Computed values

LAK on r²SCAN geometries run on Fd-3m diamond containing 5.5×10²¹ cm⁻³ of substitutional B (3.12% of all C sites), neutral dopants arranged periodically, fixed undoped r2SCAN cell, without spin-orbit interaction (remark: not checked against measurements) finished: impurity potential seen by holes 0.82 eV from EV at a crystal momentum transfer of 1.25 Å⁻¹ (rms matrix element × V_cell) = 58 eV Å³
r2SCAN meta-GGA run on GaP (F-43m) with a substitutional cadmium concentration of 1.5×10²¹ cm⁻³ (6.25% of the gallium sublattice), neutral dopants arranged periodically, fixed undoped r2SCAN cell, without spin-orbit interaction (remark: not checked against measurements) finished: impurity potential seen by holes 0.29 eV from EV at a crystal momentum transfer of 0.81 Å⁻¹ (rms matrix element × V_cell) = 94 eV Å³